FePd₂Ni in #123; TM (remark: doubtful: it includes the strain energy of another functional's geometry); formation energy referenced to the Pm3̄m phases of Ni₃Fe and Pd₃Fe 31.60 meV atom⁻¹
Ni5PdFe2 in I4/mmm; hybrid DFT (HSE06) (remark: doubtful: it includes the strain energy of another functional's geometry); formation energy referenced to the Pm3̄m phases of Ni₃Fe and Pd₃Fe 25.41 meV atom⁻¹